We ran optB88-vdW//rev-vdW-DF2 on the reaction AlClF2* → AlF2* + Cl* on Al/Ir-terminated IrAl(110) (remark: this method puts whole depositions too far uphill) and found that its reaction energy (each species adsorbed separately) is 0.19 eV.
We ran rev-vdW-DF2 on the surface reaction CH3CN_ads → CH2CN_ads + H_ads on single-crystal Co(0001) (remark: not checked against measurements) and found that its reaction energy (each species adsorbed separately) is 0.39 eV.
When the reaction Mo(PF3)2* → Mo(PF3)* + PF3* on Si-terminated Mo3Si(110) is calculated with RPBE//rev-vdW-DF2 (remark: this method puts whole depositions too far uphill), the reaction energy (each species adsorbed separately) is -0.04 eV.
We ran HSE06-D3(BJ)//r2SCAN+rVV10 on the etch step *TiF + *O + HF(g) + HF(g) → *TiF-F + *O-H + HF(g) (HF splitting its H-F bond over TiF and O, with a second HF as the proton's relay) on rutile TiO2(110) after surface fluorination to a terminal F coverage of 5.2/nm² and a bridging F coverage of 5.2/nm² (cell area 1.15 nm²) (remark: not checked against measurements; other bonds change too; sensitive to the slab's thickness; the surface is metastable, as it has a lower form) and found that its reaction energy (from the separated reactants to the separated products, at the best site found) is 0.33 eV.
When the reaction Mo(C2H5)F* → Mo(C2H5)* + F* on Mo(110) is calculated with optB88-vdW//rev-vdW-DF2 (remark: this method puts whole depositions too far uphill), the reaction energy (each species adsorbed separately) is 0.52 eV.
We ran rev-vdW-DF2 on the reaction CH3C(C)O* → CH3CC* + O* on Cu(111) (remark: not checked against measurements) and found that its reaction energy (each species adsorbed separately) is 0.29 eV.
We ran RPBE//rev-vdW-DF2 on the surface reaction CH3C(C)C(CH2)O* + O* ⟶ CH3C(C)C(CH)O* + OH* on the Ru(0001) slab (remark: not checked against measurements) and found that its reaction energy (each species adsorbed separately) is 0.53 eV.
We ran optB88-vdW//rev-vdW-DF2 on the reaction HI* + O* → OH* + I* on Si-terminated MnP-type RhSi(011) (axes b < a < c) (remark: not checked against measurements) and found that its reaction energy (each species adsorbed separately) is -2.28 eV.
We ran HSE06-D3(BJ)//r2SCAN+rVV10 on the reaction O-H* + TaCl5 → O-TaCl4* + HCl on methylated amorphous SiO2 with 2.8 Si-CH3/nm² and 1.4 OH/nm² (model of SiOCH) (supercell area of 1.45 nm²) (remark: not checked against measurements; one patch of a glass that a learned potential made; the slab may have a lower form) and found that its reaction energy (from the separated reactants to the adsorbed products) is -0.72 eV, its reaction energy (from the separated reactants to the separated products) is -0.54 eV and its desorption energy of the gaseous product is 0.18 eV.
We ran rev-vdW-DF2 on the reaction Cu(CH3CH(CH2)CH3)* + H* → Cu* + CH3CH(CH3)CH3* on Al-terminated θ-CuAl2(001) (remark: this method puts whole depositions too far uphill; the surface itself rearranges) and found that its reaction energy (each species adsorbed separately) is -0.40 eV.
When the reaction H* + H* → H2(g) (recombinative desorption) at the two atoms of one dimer (Ge-H and Ge-H) on H-covered Ge(001)-2×1, strained by −1.5% in its plane (2.48 nm² cell) is calculated with HSE06-D3(BJ)//r2SCAN+rVV10 (remark: not checked against measurements), the reaction energy (to the separated products) is 1.40 eV, the reaction energy (to the adsorbed products, before desorption) is 1.31 eV and the desorption energy of the gaseous product is 0.09 eV.
When the reaction Hf(NEtMe)4 → C12H31HfN4* + H* (by C-H scission; Hf(NEtMe)4 = tetrakis(ethylmethylamido)hafnium) on clean (110) facet of W (supercell area of 1.13 nm²) is calculated with rev-vdW-DF2//r2SCAN+rVV10 (remark: not checked against measurements), the reaction energy (from the separated reactants to the adsorbed products) is -4.00 eV.
When the reaction SnH2* → Sn* + H2(g) (elimination from an adsorbed fragment; the group's H leaves with one of its own H atoms) bridging neighbouring atoms of two dimers in one row (Ge and Ge) on otherwise H-terminated Si(001)-(2×1) with a top layer of Ge (surface supercell of 2.36 nm²) is calculated with rev-vdW-DF2//r2SCAN+rVV10 (remark: not checked against measurements), the reaction energy (to the separated products) is 0.22 eV, the reaction energy (to the adsorbed products, before desorption) is 0.19 eV and the desorption energy of the gaseous product is 0.04 eV.
We ran r2SCAN+rVV10//rev-vdW-DF2 on the reaction MoO2Br2* + SiCl3* → MoO2Br* + SiBrCl3* on Si-terminated hexagonal MoSi2(10-11) (remark: this method puts whole depositions too far uphill) and found that its reaction energy (each species adsorbed separately) is 0.45 eV.
We ran rev-vdW-DF2 on the decomposition of surface-bound CH4 to surface-bound CH3 and H on Ir(111) with 7.8 coadsorbed CH per nm² (A = 1.03 nm²) (remark: not checked against measurements) and found that its reaction energy (each species adsorbed separately) is 0.28 eV.
When the reaction [C6H5S]* + MoCl5 → Cl* + [C6H5S]MoCl4 at a full inhibitor layer of benzenethiol (bound by PhSH + NH2* → C6H5S* + NH3; 3.4 per nm²) on amorphous Si3N4 with surface densities of 4.3 NH2 and 4.3 NH per nm² (supercell area of 1.16 nm²) is calculated with HSE06-D3(BJ)//r2SCAN+rVV10 (remark: not checked against measurements; its edge-sharing tetrahedra may be unusually reactive; one patch of a glass that a learned potential made; the slab has a lower form), the reaction energy (from the separated reactants to the adsorbed products) is -1.14 eV and the reaction energy (from the separated reactants to the separated products) is -0.07 eV.
When CH3CH2C* → CH3CHC* + H* on Ru/Si-terminated RuSi(110) with the CsCl structure is calculated with r2SCAN+rVV10//rev-vdW-DF2 (remark: not checked against measurements), the reaction energy (each species adsorbed separately) is -0.05 eV.
We ran rev-vdW-DF2 on the reaction Al(CH3CH(CH2)CH3)2Cl* → Al(CH3CH(CH2)CH3)Cl* + CH3CH(CH2)CH3* on Al/Ni-terminated NiAl(110) (remark: this method puts whole depositions too far uphill) and found that its reaction energy (each species adsorbed separately) is 0.11 eV.
When the reaction Sc-O + H2O → Sc-OH + H-O of one molecule with one Sc-O bond in Sc2O3 in the amorphous state (lowest value found among bonds of this type) is calculated with PBE0-D3(BJ) on r2SCAN+rVV10 geometries (remark: the same calculation in r2SCAN+rVV10 missed its lab check on reaction energies; a learned potential made the glass; the search is unsure in glasses with a metal; the attacked bond doesn't fully break), the reaction energy (from the free gas and the empty glass, negative if favourable) is -0.93 eV.
We ran optB88-vdW//rev-vdW-DF2 on the reaction SiN(CH3)2* → N(CH3)2* + Si* on Si-terminated C49-TiSi2(021) (axes a < c < b) (remark: not checked against measurements) and found that its reaction energy (each species adsorbed separately) is -0.16 eV.
We ran HSE06-D3(BJ)//r2SCAN+rVV10 on the reaction O-H* + Ru(EtCp)2 → O-Ru(EtCp)* + EtCpH (Ru(EtCp)2 = bis(ethylcyclopentadienyl)ruthenium) at a full inhibitor layer of butanethiol (bound by BuSH + OH* → C4H9S* + H2O; 3.3 per nm²) on amorphous HfO2 with 6.7 OH per nm² (1.19 nm² cell) (remark: not checked against measurements; one patch of a glass that a learned potential made; the separated products may be too high) and found that its reaction energy (from the separated reactants to the separated products) is 1.08 eV.
When the PF(a) → F(a) + P(a) dissociation step on the Rh(211) facet is calculated with optB88-vdW//rev-vdW-DF2 (remark: not checked against measurements), the reaction energy (each species adsorbed separately) is -0.05 eV.
When the splitting of surface-bound NH into adsorbed hydrogen and nitrogen atoms on Al-terminated Al3Ta(110) is calculated with RPBE//rev-vdW-DF2 (remark: not checked against measurements), the reaction energy (each species adsorbed separately) is 0.99 eV.
When the reaction Si (adatom) + In (top layer) → Si (top layer) + In (adatom) (an adatom's exchange into the top layer) on clean (110)-oriented InAs surface (surface supercell of 1.57 nm²) is calculated with rev-vdW-DF2//r2SCAN+rVV10 (remark: not checked against measurements), the reaction energy is -1.29 eV.